First-principles data

PET-OMat-S+D3(BJ) (machine-learned potential) run on CsRbK2I4 (space group P2/m) finished: volume = 47.9 Å³ per atom
evGW@r2SCAN run on In2Al2N3P (space group C2) finished: calculated electronic band gap = 1.45 eV
AM05 run on Al2O3 (space group C2/m) finished: calculated smallest direct gap = 4.669 eV [experimental value: Al2O3 (corundum, R-3c): band gap 9.1 eV (300 K, normal-incidence specular reflectance)]
PBEsol run on AgCuAl4 (space group P4/mmm, tetragonal) finished: minimum optical phonon frequency ω_min at the Γ point (imaginary modes negative) = 128.2 cm^-1
HSE06 run on HfSnPtSe3S3 (space group P1) (remark: doubtful: it includes the strain energy of another functional's geometry) finished: alloy formation enthalpy from the P312 parent compounds HfSnPtS6 and HfSnPtSe6 = -0.491 meV/atom
WC run on TiMoN (space group Imma, orthorhombic) finished: volume = 11.9 Å³ per atom
PBEsol run on PdNi2Al (space group P4/mmm), -1.5% uniaxial strain along [001], other dimensions held (remark: without LO-TO splitting) finished: highest phonon wavenumber at q = 0 (without LO–TO splitting) = 318 cm^-1
HSE06 run on dimolybdenum nitride (Mo2N) (space group R-3m, rhombohedral), 2 GPa (remark: without LO-TO splitting) finished: highest phonon wavenumber at q = 0 (without LO–TO splitting) = 671 cm^-1